Within GLLB-SC, WMoS₂Se₂ [P3m1] is found to have an average electron effective mass of 0.58 m_0.